Calculated properties

* orthorhombic Cu₃Au₂Ga (Cmmm): r2SCAN reflectance (450 nm) 54 %, reflectance (550 nm) 62 %, reflectance (633 nm) 80 %, reflectance (650 nm) 81 %